Compound  Space group  System  Method  Remark  Result
NaCl-type ScP  -  -  RPBE//rev-vdW-DF2  not checked against measurements  ΔH$_f$(298 K) from Sc(s) and P(s, black), harmonic approximation -1.500 eV per atom
the gas-phase dissociative ionization e⁻ + SbH2(SMe) → SbH2 + SMe⁺ + 2 e⁻  -  -  PBE0-D3(BJ)//ωB97X-D3(BJ)  not checked against measurements  thermodynamic threshold (T = 0 K) 11.47 eV
nickel vacancy in amorphous Ni$_{50}$Zr$_{50}$  -  mean over sites  DFT-r2SCAN  not checked against measurements; a learned potential made the glass; only 2 sites gave a value; sites were chosen for an easy hop of the host's atom  formation energy referenced to bulk Ni 1.48 eV
reaction of TiI4 with SiHCl3 to form Ti(SiCl3)I3 and HI in the gas phase  -  -  r2SCAN-D4//ωB97X-D3(BJ)  not checked against measurements  Δ‡H at 298 K (singlet PES, referenced to separated reactants) 196.2 kJ mol⁻¹
amorphous In-Ga-Zn-O (In:Ga:Zn = 1:3:6)  -  In atom (neighbours O at 2.07, 2.07, 2.12, 2.13 and 2.20 Å; nearest metal Zn at 3.18 Å; 5.12 Å from the defect) at an O vacancy (charge +1; the missing O was bonded to 2 Ga and 1 Zn; nearest metals Ga at 1.1 Å, Ga at 2.1 Å, Zn at 2.4 Å, Zn at 3.1 Å and Zn at 3.6 Å)  DFT-r2SCAN  a learned potential made the glass; this form is never the stable one in HSE06  s-projected atomic spin population (PAW sphere) 0.001 electrons; p-orbital spin population in the atom's PAW sphere 0.001 electrons; n$_d$↑ − n$_d$↓ in the atom's PAW sphere 0.001 electrons
loss of one H atom from adsorbed CHCHCHC to the Co(0001) surface, leaving CCHCHC* and H*  -  -  rev-vdW-DF2  not checked against measurements  ΔE of reaction with adsorbates at infinite separation -0.09 eV
the gas-phase dissociative electron attachment e⁻ + BCpCl2 → BCpCl + Cl⁻  -  -  PBE0-D3(BJ)//ωB97X-D3(BJ)  not checked against measurements  thermodynamic threshold (T = 0 K) 1.26 eV
pristine ruthenium (0001) substrate  -  C atom (in CH3O2S; bonded to 3 H and S) of reacted MeSO3H (split into CH3O2S (on Ru) and OH (on Ru)), coverage 0.99 per nm²  r2SCAN ΔSCF on r2SCAN+rVV10 geometries  not checked against measurements; other products may be lower  core-level C 1s binding-energy shift (relative to C bonded to 3 H and S in gaseous MeSO3H, after adding the adsorbate-free surface's work function) -1.90 eV; initial-state part of the C 1s shift (relative to C bonded to 3 H and S in gaseous MeSO3H, after adding the adsorbate-free surface's work function) 0.52 eV; final-state (screening) part of the C 1s shift (relative to C bonded to 3 H and S in gaseous MeSO3H, after adding the adsorbate-free surface's work function) -2.42 eV
reaction of SiCl$_4$ with Si$_2$H$_6$ to form SiH$_3$SiCl$_3$ and SiH$_3$Cl in the gas phase  -  -  ωB97X-D3(BJ)  -  Si-Si distance (new bond in the first product) 2.31 Å; Si-Si Mayer bond order (new bond in the first product) 0.94; Hirshfeld charge q(Si) at the first product's reaction site 0.26 e; r_Si–Cl (new bond in product 2) 2.05 Å; MBO of the newly formed Si–Cl bond in product 2 1.13; Hirshfeld (stockholder) charge on the second product's Si atom 0.34 e
gaseous In(tBu)3⁺  -  doublet, cation of: tris(tert-butyl)indium  ωB97X-D3(BJ)  -  Hirshfeld charge on In 0.62 e; least positive Hirshfeld charge on one tert-butyl ligand 0.04 e; most positive Hirshfeld charge on one tert-butyl ligand 0.30 e; In Hirshfeld spin population 0.11; lowest Hirshfeld spin population on one tert-butyl ligand 0.05; highest Hirshfeld spin population on one tert-butyl ligand 0.78
diamond cubic Si  -  substitutional Re dopant, net spin 1 μB at charge 0 and 0 μB at charge -1  DFT-HSE06  from an extrapolated curve; such barriers missed their lab check, and real ones can be far lower  E$_b$,p (classical, CC diagram, q = -1 before capture) 0.93 eV
isolated slab with 8 metal-atom layers built from bulk P21/c ZrO$_2$ in the (011) orientation  -  with 1 HF taken up on each face per 38 Å² cell  r2SCAN+rVV10  not checked against measurements  cation layer 1 effective coordination number (layers numbered from the surface, mean of top and bottom) 5.8; cation layer 2 effective coordination number (layers numbered from the surface, mean of top and bottom) 6.7; cation layer 3 effective coordination number (layers numbered from the surface, mean of top and bottom) 6.8; cation layer 4 effective coordination number (layers numbered from the surface, mean of top and bottom) 6.7
amorphous In-Ga-Zn oxide (In:Ga:Zn = 10:1:1)  -  O atom (neighbours In at 2.08 Å (which has 5 O), In at 2.19 Å (5 O), In at 2.21 Å (5 O), In at 2.27 Å (5 O)), defect-free, quenched sample 1  HSE06 ΔSCF on r2SCAN geometries  not checked against measurements; a learned potential made the glass  O 1s XPS binding energy shift vs. the mean over O atoms in the defect-free film 0.19 eV
gaseous WF6(SMe2)  -  -  PBE0-D3(BJ)  -  shortest W-F distance, centre to ligand 1.850 Å; longest tungsten-fluorine distance from centre to ligand 1.867 Å; R(W-S), central atom-ligand 2.719 Å; intrinsic atomic orbital partial charge on the central tungsten 2.38 e; QTAIM charge on the central W 3.43 e
gas-phase reaction In(iPr-fmd)3 → In(iPr-fmd)2 + iPr-fmd  -  iPr-fmd: N,N'-diisopropylformamidinato  ωB97M-V//PBE0-D3(BJ)  not checked against measurements  bond-breaking enthalpy at 298 K 352.8 kJ mol⁻¹; ΔG (298 K, 1 bar) 277 kJ mol⁻¹; ΔG (500 K, 1 bar) 224 kJ mol⁻¹; ΔG (700 K, 1 bar) 171 kJ mol⁻¹
bare (110) surface of rutile SnO$_2$  -  reaction Sn(OCH3)* + CH3OH(g) → Sn(OCH3)2* + H* (on O) at a top Sn atom (originally bonded to 5 O), 1.29 nm² cell  rev-vdW-DF2//r2SCAN+rVV10  not checked against measurements; a state may be metastable; sensitive to the slab's thickness  reaction energy of ligand uptake -0.12 eV
the gas-phase dissociative electron attachment e⁻ + Si(vinyl)F → SiF⁻ + C2H3  -  -  r2SCAN-D4//ωB97X-D3(BJ)  not checked against measurements  thermodynamic threshold (T = 0 K) 2.41 eV
4H-SiC  -  Rh atom occupying a Si lattice site, 4H polytype, hexagonal (h) Si site, charge +1, no free-carrier scattering, 1e20 defects/cm³, averaged over directions  r2SCAN + T-matrix and Boltzmann transport  this method missed its lab check on dopants that give free carriers; the defect's scattering is probably a little low  suppression of the phonon thermal conductivity at room temperature 60 %; excess thermal resistivity at room temperature 3.5 m K/kW
cubic NiAl intermetallic  Pm$\bar{3}$m  antiphase boundary on (110), with a shift of 1/2[1-11], after sliding sideways from the ideal structure, under 3% compressive strain along the plane's normal, counting the work against that constant stress  DFT-r2SCAN  rough  normal displacement across the fault (positive for expansion) 0.08 Å
L12 ScAl$_3$  -  Re atom occupying a Sc lattice site  DFT-r2SCAN  not checked against measurements  principal value of the isotropic elastic dipole tensor, P (positive = expansive) -7.0 eV
Sn-substituted GaAs (F-43m, 3.7% Sn occupancy on the Ga site, 8.1×10²⁰ cm⁻³)  -  periodic array of neutral dopants, at the undoped r2SCAN lattice, no spin-orbit coupling  TASK on r2SCAN geometries  not checked against measurements  VBM energy of the doped crystal relative to the pristine VBM, after alignment at the host cores -0.037 eV; unfolded spectral weight of the valence band maximum 100 %; Sn contribution to the valence band maximum 1.1 %; doping-induced conduction band edge shift (aligned at the host cores) -0.130 eV; Bloch spectral weight of the CB edge 80 %; tin character of the conduction band edge 9.6 %
clean strained Si(001)-(2×1), ε$_∥$ = +1.5%  -  reaction Al (adatom) + Si (top layer) → Al (top layer) + Si (adatom) (an adatom's exchange into the top layer), 2.44 nm² cell  RPBE//r2SCAN+rVV10  not checked against measurements; a bare dimer is flat rather than buckled in some state; a higher saddle may lie on the way; its electronic state is in doubt; on this stretched face a flat dimer may be lower  activation energy 1.18 eV; reverse barrier height E$_b$,rev 0.72 eV
the gas-phase dissociative ionization e⁻ + nBuNH2 → CH3CH2CH2CH2NH + H⁺ + 2 e⁻  -  parent molecule: butylamine  CCSD(T)//ωB97X-D3(BJ)  -  thermodynamic threshold (T = 0 K) 17.81 eV
Zn adatom on freestanding h-BN (monolayer) with a four-atom pore, made by removing one N and its three neighbours, with all 6 rim atoms replaced by O  -  at the transition state for passing through  r2SCAN+rVV10  -  out-of-plane distance from the centre plane of the sheet 0.00 Å; Bader partial charge of zinc 0.14 e; Hirshfeld-partitioned spin magnetization on Zn 0.00 μB; total spin moment M$_{tot}$ 0 μB; d$_{min}$(Zn–O) 2.59 Å; d$_{min}$(Zn–B) 2.96 Å